DFT results

Calculations on a surface Ti atom (bonded to H and 5 N; 0.1 Å below the adsorbate-free surface's top heavy atom; one of 2 alike) beside intact adsorbed SiH3(NMe2) on clean TiN(100) (at a coverage of 0.86/nm²) with RPBE ΔSCF on r2SCAN+rVV10 geometries (remark: its lab check passed, but had no case like this) yield a Ti 2p3/2 core-level shift with respect to the substrate line of 0.04 eV.
Calculations on a surface Ti atom (bonded to 5 O, and to O of the adsorbate; 1.3 Å below the adsorbate-free surface's top heavy atom) beside reacted MoO2Cl2 (split into ClMoO2 (on O and Ti) and Cl (on Ti)) on bare (110)-oriented surface of rutile-structured TiO₂ (at a coverage of 0.87/nm²) with PBEsol ΔSCF on r2SCAN+rVV10 geometries (remark: its lab check passed, but had no case like this; other products may be lower; less sure for a transition metal in a compound) yield a Ti 2p3/2 core-level shift with respect to the substrate line of 0.30 eV.
With RPBE ΔSCF on r2SCAN+rVV10 geometries, we obtain for a Ti atom (in C6H18N3Ti; bonded to 3 N, and to 2 Ni of the surface) of the adsorbed product of the step Ti(NMe2)4 → Ti(NMe2)3* + NMe2* on clean (111) surface of nickel (at a coverage of 1.20/nm²) (remark: not checked against measurements; the product may have lower forms; less sure for a transition metal in a compound) a core-level Ti 2p3/2 binding-energy shift (relative to Ti bonded to 4 N in gaseous Ti(NMe2)4, after adding the adsorbate-free surface's work function) of -0.65 eV.
With RPBE ΔSCF on r2SCAN+rVV10 geometries, we obtain for a Ti atom (bonded to 4 Cl, and to N and 2 Ta of the surface) of intact adsorbed TiCl4 on structurally distorted (100)-oriented cubic TaN with a bare surface (at a coverage of 0.65/nm²) (remark: not checked against measurements; the thin slab distorts; the surface is metastable, as it has a lower form; the slab is probably too thin, so it may be 0.4 eV off; less sure for a transition metal in a compound) a Ti 2p3/2 BE shift from Ti with 4 bonded Cl neighbors in TiCl₄ vapor (WF of the adsorbate-free surface added) of -6.93 eV.